crystal  symmetry  case  functional  remark  energy of formation [eV per atom]
CsRbInBr5  Pmmm  -  HSE06 hybrid DFT  -  -1.52
Ca4CuAg3Te4F4  I-42m  -  PET-MAD-S 1.6+D3(BJ) (machine-learned potential)  -  -2.08
ScPdAg  Cmcm, #63  -  r2SCAN+SOC  -  -0.62
PbZrO3  P21/c  -  DFT (PBEsol)  -  -2.50
MgBeZn2O4  I-42m  -  BEEF-vdW  doubtful: it includes the strain energy of another functional's geometry  -2.07
Ti2Co2NiSi4  P-3m1, #164  -  HSE06 hybrid DFT  doubtful: it includes the strain energy of another functional's geometry  -0.46
Ru2NiAl2  I4mm  -  optB86b-vdW  doubtful: it includes the strain energy of another functional's geometry  -0.41
Ag5Sn  Cmmm  -  r2SCAN meta-GGA  -  0.03
Li4Nb4S7O  Cm, #8  -  r2SCAN meta-GGA  -  -1.58
TaIrCu4  F-43m, #216  -  SevenNet-l3i5 (machine-learned potential)  -  -0.09
TaV5Ni2  P-4m2, #115  -  SOGGA  -  -0.13
BaGa3Al  I4mm  -  HSE06 hybrid DFT  doubtful: it includes the strain energy of another functional's geometry  -0.44
Sr2YScAg2S2Se4  C2/m  -  DFT-LDA  doubtful: it includes the strain energy of another functional's geometry  -1.56
Al4NP3  R3m, #160  -  BEEF-vdW  doubtful: it includes the strain energy of another functional's geometry  -0.60
Co3Cu  P4/mmm, #123  -  r2SCAN meta-GGA  doubtful: it includes the strain energy of another functional's geometry  0.07
TaMo3CN  Imm2, #44  -  r2SCAN meta-GGA  -  -0.37
NbTi2Mo2S10  Cm, #8  2D sheet, layer count 1  r2SCAN+D3(BJ)-ATM  doubtful: it includes the strain energy of another functional's geometry  -1.13
TiRhPtZn  I-4m2, #119  -  vdW-DF2  doubtful: it includes the strain energy of another functional's geometry  -0.66
Nb2Ru6B  Fm-3m, #225  -  r2SCAN meta-GGA  -  -0.33
barium bismuthate  P-1, #2  -  DFT-LDA  doubtful: it includes the strain energy of another functional's geometry  -2.16
Ge2C3  Cm, #8  -  vdW-DF3-opt1  doubtful: it includes the strain energy of another functional's geometry  0.62
NaCu4Se4  P-3m1  -  r2SCAN meta-GGA  -  -0.40
Zr2TiPt2Ni  P21/m, #11  -  DFT (PBEsol)  -  -0.82
MnRhCl6  C2, #5  2D sheet, layer count 1  rev-vdW-DF2  -  -0.89